When Be1 Hg2 S3 in Cmc2₁, no. 36 is calculated with PET-OMat-S (machine-learned potential), the volume is 21.8 Å³/atom.
When the (112̄0) Mn3 N1 surface in P6̄m2, no. 187 (5.1 Å thin film) is calculated with DFT (PBEsol) (remark: doubtful), the density of states within about 0.2 eV of the Fermi level is 1.053 states/eV per atom, the spin polarisation near the Fermi level is 0.06 % and the largest spin moment on one atom is 2.960 μB.
When Hg incorporated on the Al sublattice (4-fold site) in Al5 Ba5 Sn1 in P6̄m2, no. 187 (1/20 substitution) is calculated with rMS-RPBEl (remark: doubtful: it includes the strain energy of another functional's geometry), the substitution energy is -0.33 eV.
We ran DFT-LDA on a two-dimensional (2D) nanosheet of Se2 Ti1 in P6₃/mmc, no. 194 (3 layers thick) and found that its density of states within about 0.2 eV of the Fermi level is 0.406 states/eV per atom.
When Co incorporated on the Rh sublattice (next to 2 Rh and 6 Sn) in Rh3 Sn4 in R3̄m, no. 166 (1/12 substitution) is calculated with HSE06 hybrid DFT, the substitution energy is 2.04 eV.
When Cr substituting for Al in TaCo2Al in Fm-3m (1 in 8) is calculated with r2SCAN+rVV10, the substitution energy is 1.54 eV.
When the (110) Au1 Mg1 Pd1 Y1 surface in F4̄3m, no. 216 (11.9 Å thin film) is calculated with DFT (PBEsol), the surface energy is 1.10 J/m2.
When a film, in (110) orientation, of Ir8 Mg1 (roughly 12 Å in thickness, corresponding to a {100} face of the cubic parent) is calculated with SG4, the density of states within about 0.2 eV of the Fermi level is 1.121 states/eV per atom.
We ran CHGNet 0.3.0+D3(BJ) (machine-learned potential) on H3 Na1 O2 in Pbca, no. 61 and found that its volume is 8.7 Å³/atom.
When the (110) Au4 Hf1 Sc1 surface in P4/mmm, no. 123 (7.5 Å thin film) is calculated with r2SCAN+D3(BJ), the surface energy is 1.65 J/m2.
We ran HSE06 hybrid DFT on the (001) Ge2 La1 Pd1 surface in Cmcm, no. 63 (6.6 Å thin film) and found that its computed band gap is 0.00 eV.
When Sn substituting for Ge (site 3 of 7) in Ge7S3SeTe3 in P1 (1 in 14) is calculated with DFT (PBEsol), the lattice constant a is 3.966 Å, the lattice constant b is 4.247 Å, the lattice constant c is 19.76 Å, the mean distance from the doped site to its 6 nearest neighbours is 2.955 Å and the change in volume per atom is 2.004 %.